compound & space group & case & theory & remark & result \\
\hline
CaAgRhH6 & F-43m & +1.5% uniaxial strain along [001] & LDA & - & energy relative to the unstrained cell 0.490 meV/atom; uniaxial stress, positive in tension 1.194 GPa \\
CdAg₂GeSeTe₃ & No. 8 & -1% strain applied along the [100] axis & PBEsol & - & energy relative to the unstrained cell 0.364 meV/atom; uniaxial stress, positive in tension -0.394 GPa \\
ZnMg₃O₄ & No. 47 & +2.4% equibiaxial strain in (001) & r2SCAN & - & energy relative to the unstrained cell 12.15 meV/atom; mean in-plane stress, positive in tension 8.637 GPa \\
cubic TiS2 & Fd-3m & -0.75% biaxial strain in the (110) plane & r2SCAN & - & energy relative to the unstrained cell 0.783 meV/atom; mean in-plane stress, positive in tension -0.878 GPa \\
hafnium diselenide & No. 166 & +1.5% equibiaxial strain in (0001) & LDA & - & energy relative to the unstrained cell 4.400 meV/atom; mean in-plane stress, positive in tension 1.964 GPa \\
wurtzite MgSe & P63mc & +1% biaxial strain in the (0001) plane & LDA & - & energy relative to the unstrained cell 1.522 meV/atom; mean in-plane stress, positive in tension 0.897 GPa \\
Tl2PdCl3Br & Amm2 & +1.6% uniaxial strain along [001], other dimensions held & r2SCAN & - & energy relative to the unstrained cell 0.563 meV/atom; uniaxial stress, positive in tension 0.349 GPa \\
GeSi₈C & No. 160 & +1% equibiaxial strain in (101̄0) & HSE06 & - & energy relative to the unstrained cell 2.524 meV/atom; mean in-plane stress, positive in tension 2.217 GPa \\
Hf3BN2 & Immm & -1.5% biaxial strain in the (001) plane & CHGNet 0.3.0 (machine-learned potential) & - & energy relative to the unstrained cell 5.222 meV/atom; mean in-plane stress, positive in tension -4.722 GPa \\
Hf6PtAl2 & P-62m & -1% biaxial strain in the (11-20) plane & SevenNet-0 (machine-learned potential) & - & energy relative to the unstrained cell 0.929 meV/atom; mean in-plane stress, positive in tension -0.732 GPa \\
CuRuHfSi₂ & No. 119 & under biaxial strain of +2.25% in the (001) plane, other dimensions fixed & MACE-MPA-0 (machine-learned potential) & - & energy relative to the unstrained cell 15.63 meV/atom; mean in-plane stress, positive in tension 7.073 GPa \\
aluminum & - & -3.6% strain along [111], no Poisson relaxation & PBEsol+D3 & doubtful: the k-mesh, or the interpolation on it, may be too coarse & energy relative to the unstrained cell 11.78 meV/atom; uniaxial stress, positive in tension -7.066 GPa \\
GaIn₅P₄Sb₂ & No. 21 & +0.5% strain applied along the [010] axis & LDA & - & energy relative to the unstrained cell 0.116 meV/atom; uniaxial stress, positive in tension 0.259 GPa \\
Mg₂Sr₂SiGe & No. 99 & -2.25% strain applied along the [110] axis & HSE06 & - & energy relative to the unstrained cell 3.544 meV/atom; uniaxial stress, positive in tension -1.985 GPa \\
ZnMgO₂ & No. 115 & -4.5% equibiaxial strain in (001) & LDA & - & energy relative to the unstrained cell 15.84 meV/atom; mean in-plane stress, positive in tension -5.396 GPa \\
delafossite copper aluminum oxide & No. 166 & +0.5% equibiaxial strain in (101̄0) & PBEsol & - & energy relative to the unstrained cell 0.542 meV/atom; mean in-plane stress, positive in tension 2.386 GPa \\
CdMg₃Te₄ & No. 215 & -0.5% strain applied along the [111] axis & OFR2 & - & energy relative to the unstrained cell 0.155 meV/atom; uniaxial stress, positive in tension -0.247 GPa \\
ZnMgS₂ & No. 160 & -1.5% equibiaxial strain in (0001) & r2SCAN & - & energy relative to the unstrained cell 4.231 meV/atom; mean in-plane stress, positive in tension -2.106 GPa \\
orthorhombic yttrium indium oxide & - & +1.6% equibiaxial strain in (010) & r2SCAN & - & energy relative to the unstrained cell 4.971 meV/atom; mean in-plane stress, positive in tension 3.763 GPa \\
GeSiC₂ & No. 187 & +1% strain applied along the [11̄00] axis & GFN1-xTB (tight binding) & doubtful: it relaxed to a cell whose proportions differ from the given one's by over 8% & energy relative to the unstrained cell 1.723 meV/atom; uniaxial stress, positive in tension 3.033 GPa \\
wurtzite magnesium telluride & - & -3% strain applied along the [112̄0] axis & LAK & - & energy relative to the unstrained cell 4.197 meV/atom; uniaxial stress, positive in tension -1.305 GPa \\
Au₄Sr₄As₃P & No. 44 & under biaxial strain of -1.5% in the (001) plane, other dimensions fixed & r2SCAN & - & energy relative to the unstrained cell 3.343 meV/atom; mean in-plane stress, positive in tension -1.422 GPa \\
Cu₄K₄SeS₃ & No. 44 & +2.4% equibiaxial strain in (010) & PET-OMAD-S+D3(BJ) (machine-learned potential) & - & energy relative to the unstrained cell 11.31 meV/atom; mean in-plane stress, positive in tension 3.550 GPa \\
chalcopyrite silver aluminum sulfide & - & +1.2% equibiaxial strain in (110) & PET-OMat-S (machine-learned potential) & - & energy relative to the unstrained cell 1.878 meV/atom; mean in-plane stress, positive in tension 1.194 GPa \\